formula & space group & method & remark & result \\
\hline
SrMgCdSi$_{2}$ & P4$_{2}$/mmc & TM & - & formation energy from the elements -0.3 eV per atom \\
LiCu$_{2}$SbSe$_{4}$ & I-42m & MACE-MPA-0 (machine-learned potential) & without LO-TO splitting & highest phonon wavenumber at q = 0 (without LO–TO splitting) 314 1/cm \\
HfClI$_{3}$ & P6$_{3}$mc & HSE06+D3 & doubtful: two programs disagree under rev-vdW-DF2 & atomic volume 49 Å3/atom \\
Mg$_{2}$CdBr$_{6}$ & C2/m & PBEsol+D3(BJ) & - & effective mass of electrons 0.36 m₀ \\
MoCo$_{4}$Pt & F-43m & LDA & - & atomic volume 11 Å3/atom \\
La2SnN2Se2 & I4/mmm & PBEsol & doubtful & orientationally averaged effective hole mass (harmonic average) 0.194 m₀ \\
La3PbN2 & I4/mmm & revTPSS & doubtful: it includes the strain energy of another functional's geometry & formation energy from the elements -1.1 eV per atom \\
Sr2ErPt4Ga3 & P-4m2 & PBEsol & - & ρ 10.75 g/cm^3; mean distance to the closest neighbouring atom 2.722 Å; a-axis length 4.291 Å; cell parameter along the c axis 11.18 Å; average nearest-neighbor distance at the 8-coordinate Er site 2.890 Å \\